Sb3Te2 in R-3m
functional: r²SCAN
lattice constant a: 4.236 Å
lattice constant c: 31.09 Å

BaSrSiO4 in P21/m
functional: HSE
lattice constant a: 5.646 Å
lattice constant b: 5.838 Å
lattice constant c: 7.231 Å

TiTaW14 in Cmmm
functional: r²SCAN
lattice constant a: 6.336 Å
lattice constant b: 8.991 Å
lattice constant c: 8.972 Å

ordered TaW$_{0.5}$Mo$_{0.5}$ in Fm$\bar{3}$m, no. 225
functional: r²SCAN
lattice constant a: 6.443 Å